First-principles data

K2Si2O5 (I4/m) by DFT-r2SCAN => fractional area of the dominant set of symmetry-equivalent faces on the Wulff polyhedron 80 %, flatness of the minimum-surface-energy crystal shape 1
ordered Cs0.25Na0.25Li1.5Si2O5 (No. 6) by r2SCAN+rVV10 (remark: with most of the surface rearranged) => fractional area of the dominant set of symmetry-equivalent faces on the Wulff polyhedron 69 %
ordered Sr0.5Ca0.5SnSeS (No. 139), face: (0 0 1) by DFT-r2SCAN => fractional area of the dominant set of symmetry-equivalent faces on the Wulff polyhedron 61 %, flatness of the minimum-surface-energy crystal shape 1, energy of formation of a 5 nm nanocrystal -1.323 eV atom⁻¹
AuPtSr2C8 (No. 187) by DFT-r2SCAN => fractional area of the dominant set of symmetry-equivalent faces on the Wulff polyhedron 66 %, flatness of the minimum-surface-energy crystal shape 5.98, elongation of the crystal's equilibrium form 1, sphericity Ψ of the equilibrium particle shape 0.59, energy of formation of a 5 nm nanocrystal -0.140 eV atom⁻¹
ordered Na0.5Li3.5V4B9F (No. 156) by DFT-r2SCAN => fractional area of the dominant set of symmetry-equivalent faces on the Wulff polyhedron 76 %, elongation of the crystal's equilibrium form 1, sphericity Ψ of the equilibrium particle shape 0.55
NbSc4C4Br (No. 166) by DFT-r2SCAN => fractional area of the dominant set of symmetry-equivalent faces on the Wulff polyhedron 58 %, elongation of the crystal's equilibrium form 1, sphericity Ψ of the equilibrium particle shape 0.67, energy of formation of a 5 nm nanocrystal -0.793 eV atom⁻¹
Al4AgO7 (No. 12) by DFT-PBEsol => fractional area of the dominant set of symmetry-equivalent faces on the Wulff polyhedron 68 %, elongation of the crystal's equilibrium form 1.03
In4Ni3Cs (No. 166) by r2SCAN+rVV10 => fractional area of the dominant set of symmetry-equivalent faces on the Wulff polyhedron 81 %, flatness of the minimum-surface-energy crystal shape 8.23, elongation of the crystal's equilibrium form 1
AlIn2K2CsSe6 (No. 5) by r2SCAN+rVV10 => fractional area of the dominant set of symmetry-equivalent faces on the Wulff polyhedron 58 %, surface energy weighted by Wulff facet area fractions 0.28 J/m2
TaHf5N6 (No. 12) by DFT-r2SCAN (remark: 100% if the elements aren't told apart) => fractional area of the dominant set of symmetry-equivalent faces on the Wulff polyhedron 67 %
Hf6O11S (No. 14), face: (6 1 -1) by DFT-r2SCAN => fractional area of the dominant set of symmetry-equivalent faces on the Wulff polyhedron 56 %, flatness of the minimum-surface-energy crystal shape 2.58, elongation of the crystal's equilibrium form 1.13, sphericity Ψ of the equilibrium particle shape 0.75
TiO2 (Fmm2) by DFT-r2SCAN => fractional area of the dominant set of symmetry-equivalent faces on the Wulff polyhedron 51 %
Zr5Y3CsN9 (No. 156), face: (0 1 6) by r2SCAN+rVV10 => fractional area of the dominant set of symmetry-equivalent faces on the Wulff polyhedron 71 %, elongation of the crystal's equilibrium form 1, proportion of the equilibrium crystal habit covered by {016} faces 27 %
AgPt5F28 (P-1) by DFT-r2SCAN => fractional area of the dominant set of symmetry-equivalent faces on the Wulff polyhedron 35 %, elongation of the crystal's equilibrium form 1.45
Nb2O5 (P64) by DFT-r2SCAN => fractional area of the dominant set of symmetry-equivalent faces on the Wulff polyhedron 79 %, flatness of the minimum-surface-energy crystal shape 1
Ni2CaO5 (No. 2), face: (0 0 1) by r2SCAN+U+rVV10 => fractional area of the dominant set of symmetry-equivalent faces on the Wulff polyhedron 23 %, flatness of the minimum-surface-energy crystal shape 1.43, elongation of the crystal's equilibrium form 1.12, sphericity Ψ of the equilibrium particle shape 0.89, proportion of the equilibrium crystal habit covered by {001} faces 23 %